Compound & Space group & System & measured & Functional & Remark & Result \\
\hline
PtMgLa & No. 189 & (10$\bar{1}$0) facet, La-terminated, with Pt beneath & - & DFT-r2SCAN & - & E$_{vac}$ − E$_F$ 2.7 eV \\
Ba2CuGe2O7 & P-421m & (201) surface, ending in O over O, O, O, Ge, Ge and Ba2O & - & DFT-r2SCAN & - & calculated energy gap at the surface 0.75 eV \\
perovskite CrScO$_3$ & - & (001) facet, O-terminated, with 2 O and Sc beneath, from the bulk band edges & - & r²SCAN+U & - & VBM depth below vacuum 5.2 eV \\
Y$_2$SrO$_4$ & No. 63 & (130) facet, SrO-terminated, with 2 O beneath, from the bulk band edges & - & DFT-HSE06 & - & VBM depth below vacuum 5.3 eV \\
rutile SnO2 & P42/mnm & Ta on Sn's site next to Zn on Sn's site & - & DFT-HSE06 & - & complex binding energy for Ta$_{\mathrm{Sn}}^{+1}$ + Zn$_{\mathrm{Sn}}^{0}$ ⇌ (Ta$_{\mathrm{Sn}}$-Zn$_{\mathrm{Sn}}$)$^{+1}$ (energy cost of separating the pair) 0.50 eV; complex binding energy for Ta$_{\mathrm{Sn}}^{+1}$ + Zn$_{\mathrm{Sn}}^{-1}$ ⇌ (Ta$_{\mathrm{Sn}}$-Zn$_{\mathrm{Sn}}$)$^{0}$ (energy cost of separating the pair) 1.05 eV; complex binding energy for Ta$_{\mathrm{Sn}}^{+1}$ + Zn$_{\mathrm{Sn}}^{-2}$ ⇌ (Ta$_{\mathrm{Sn}}$-Zn$_{\mathrm{Sn}}$)$^{-1}$ (energy cost of separating the pair) 1.39 eV \\
ThCr2Si2-type Cu$_2$BaS$_2$ & - & (101) facet, terminated by half a layer of Ba, with Cu beneath, from the bulk band edges & - & DFT-HSE06 & - & EA 1.5 eV \\
ZnHgSe$_2$ & No. 122 & vacancy on the Hg sublattice, under the most favorable growth conditions for the defect & - & r²SCAN+rVV10 with HSE06 band edges & - & formation energy with the Fermi level at midgap 1.38 eV \\
RuYNaH$_6$ & No. 216 & Co-for-Ru substitution & - & r²SCAN with HSE06 band edges & further charges may be stable & unpaired electron count at charge +1 0.00; unpaired electron count at charge 0 1; unpaired electron count at charge -1 2 \\
Mn$_2$TeSe$_3$ & No. 6 & - & - & r²SCAN+rVV10 & - & Te local moment -0.26 μ_B \\
Tb3CuSiSe7 & P63 & Si vacancy & - & DFT-HSE06 & further charges may be stable; 4f levels left out & transition level ε(−2/−4) measured from the VBM 1.51 eV; transition level ε(−2/−4) measured down from the CBM 0.84 eV \\
Ca2ScMoO6 & P21/c & (010) surface, ending in O over O and Ca & - & r²SCAN+U & - & surface energy γ 1.3 J/m2 \\
SnSe$_2$ & No. 166 & (01$\bar{1}$8) facet, terminated by Se (out of SnSe$_2$), with SnSe (out of SnSe$_2$) and SnSe$_2$ beneath, from the bulk band edges & SnSe2 (P-3m1): electron affinity = 5.18 eV (n-type) & r²SCAN+rVV10 & - & EA 6.0 eV \\